{"compound": "a-In-Ga-O (cation ratio In:Ga = 1:1)", "system": "O atom (of a hydroxyl; neighbours Ga at 1.94 Å (which has 5 O), In at 2.32 Å (6 O), In at 2.59 Å (5 O); H at 0.970 Å; 0.97 Å from the defect) at interstitial H (charge -1; as a hydroxyl; nearest metals Ga at 2.3 Å, Ga at 2.6 Å, In at 2.6 Å, In at 2.9 Å and Ga at 3.1 Å)", "method": "HSE06 on r2SCAN geometries", "remark": "such values missed their lab check; a learned potential made the glass; metals trap two of the electrons, and in HSE06 such forms are almost never as stable as charge +1; includes a lasting rearrangement of the glass", "NQCC C_Q for ¹⁷O [MHz]": -6.12, "EFG asymmetry parameter η": 0.24}
{"compound": "SiCl3F* scission to SiCl2F* + Cl* on Si-terminated ZrSi2 (021) (axis convention c < a < b)", "method": "r2SCAN+rVV10//rev-vdW-DF2", "remark": "not checked against measurements", "energy change of the surface reaction, each species adsorbed on its own [eV]": -1.67}
{"compound": "gas-phase reaction SiI(CH3)2(N(CH3)2) + HI → SiI2(CH3)(N(CH3)2) + CH4", "method": "transition-state theory with Eckart tunneling on PW6B95-D3(BJ)//ωB97X-D3(BJ)", "remark": "the same calculation in ωB97M-V missed its lab check on rates", "log₁₀[k∞(100 °C)/(cm³ molec⁻¹ s⁻¹)]": -36.2, "log₁₀[k∞(200 °C)/(cm³ molec⁻¹ s⁻¹)]": -31.4, "log₁₀[k∞(300 °C)/(cm³ molec⁻¹ s⁻¹)]": -28.4, "log₁₀[k∞(400 °C)/(cm³ molec⁻¹ s⁻¹)]": -26.2}
{"compound": "wurtzite GaN", "space_group": "P63mc", "system": "Li on Ga's site next to S on N's site, charge +1, spin 1, about Cs symmetry, nucleus: S with 3 Ga at 2.26 to 2.29 Å and 1 Li at 2.29 Å, part of the defect, 3.13 Å from the atom with the most spin", "method": "hybrid DFT (HSE06)", "remark": "the isotropic part lacks core polarization", "isotropic component of the sulfur-33 hyperfine interaction [MHz]": 16.1, "³³S axial hyperfine coupling constant b (where A∥ = a + 2b) [MHz]": 2.99}
{"compound": "clean (-111) face of HfO2 in the monoclinic phase", "system": "Ti atom (in I3Ti; bonded to 3 I, and to 2 O of the surface) of reacted TiI4 (split into I3Ti (on Hf and O) and I (on Hf)), coverage 0.76 per nm²", "method": "r2SCAN on r2SCAN+rVV10 geometries", "remark": "other products may be lower; less sure, as electrons probably drifted into a level that the hole pulls down", "Ti Bader charge (core-hole state, incl. hole charge) [e]": 1.65, "increase in the adsorbate's Bader electron population with the core hole (an overestimate of the charge transfer)": 0.55}
{"compound": "monoclinic Ga2O3", "system": "cadmium-for-gallium substitution (Cd(Ga)), on the Ga site with 6 O neighbours at a mean 2.00 Å, net spin 1 μB at charge 0 and 0 μB at charge -1", "method": "DD-r2SCAN", "remark": "such barriers missed their lab check, and real ones can be far lower", "classical activation energy for electron capture at charge 0, from the CC diagram [eV]": 1.27, "ΔEb for e⁻ capture (Marcus), initial charge state 0 [eV]": 1.94}
{"compound": "α-cristobalite SiO2(101) with 4.9 single silanols per nm²", "system": "band of the Si-O stretch of OH bonded to Si (mixed with the motion of the slab's own bonds; the lower in wavenumber of 2 such; one mode per cell) at the reacting site after the step O-Hf(C5H5)(NMe2)2* → O-HfH(C5H5)(NMe2)* + MeN=CH2 (earlier: HfCp(NMe2)3 binds at O-H and loses NMe2 as HNMe2), 1.6 nm² cell", "method": "r2SCAN+rVV10", "remark": "not checked against measurements; the product may have lower forms", "IR intensity per cell with the field normal to the surface [km/mol]": 57}
{"compound": "luzonite Ga0.75Al0.25As", "space_group": "#215", "system": "palladium-for-aluminum substitution (Pd(Al)), an ordered alloy", "method": "r2SCAN with HSE06 band edges", "remark": "unreliable, as a larger cell changes the relaxation energy greatly", "lattice relaxation energy for electron capture by the 0 charge state [eV]": 0.16, "average phonon energy ⟨ħω⟩ for electron trapping at a defect of charge 0 [meV]": 20}
{"compound": "SiH3SiH2 adsorbed on Ni-terminated δ-Ni2Si(100) (axes b < a < c) precovered with 22.9 Ni per nm²", "system": "1.05 nm² cell", "method": "r2SCAN+rVV10//rev-vdW-DF2", "remark": "the same calculation in rev-vdW-DF2 missed its lab check on clean surfaces; may include the slab's own magnetism; a pose with a barely broken bond is lower; an adsorbed state may be short-lived", "ΔEf [SiH4(g)/H2(g) reference] [eV]": -2.97}
{"compound": "gas-phase reaction Nb(CH3O)Cl4 + CH3OH → Nb(CH3O)2Cl3 + HCl", "method": "PBE0-D3(BJ)//ωB97X-D3(BJ)", "remark": "the same calculation in ωB97M-V missed its lab check on transition metals' reaction enthalpies", "enthalpy change of the reaction at 298 K [kJ/mol]": -24.5}
{"compound": "Si on C's site near the interface of SiO2 on 4H-SiC(1-100)", "system": "1.0 Å into the 4H-SiC from interface 2, at a site bonded to 4 Si", "method": "TASK", "remark": "one site in one model; its rebonding leaves an atom further out short of a bond; the same calculation in HSE06 missed its lab check", "Hubbard U of the defect level, U_eff, with q = +1 as the middle charge state [eV]": 0.64}
{"compound": "a-Si3N4 with 4.3 NH2/nm² and 4.3 NH/nm²", "system": "etch step (*N)2(*NH)Si(NH2) + HF(g) + H2O(g) → (*N)2(*NH)SiF + H2O(g) + NH3(g) (HF replacing NH2, with H2O as the proton's relay), at the Si that starts bonded to N at 1.71, N at 1.71, N at 1.81 and N at 1.85 Å, whose 1.71 Å bond breaks, 1.16 nm² cell", "method": "HSE06-D3(BJ)//r2SCAN+rVV10", "remark": "one patch of a glass that a learned potential made; one site of one small amorphous model; the surface is metastable, as it has a lower form", "calculated thin-slab bandgap (before the etch step, surface states included) [eV]": 4.34, "vacuum-referenced highest occupied eigenvalue of the slab prior to the step [eV]": -5.17, "LUMO level of the slab before the etch step (E_vac = 0) [eV]": -0.83}